First-principles data

Q: What does r²SCAN give for a Zn atom (bonded to 4 O; 3.88 Å from the defect) at interstitial H (charge -1; as H on metal; nearest metals Zn at 1.6 Å, Zn at 1.7 Å, Zn at 2.7 Å, Zn at 2.9 Å and Zn at 3.0 Å) in amorphous ternary oxide containing gallium and zinc in a mole ratio of 1 to 5 (remark: such values missed their lab check; a learned potential made the glass; usually not the lowest form at this charge; includes a lasting rearrangement of the glass)?
A: The ⁶⁷Zn quadrupolar coupling constant C_Q is 29.1 MHz and the ηQ is 0.71.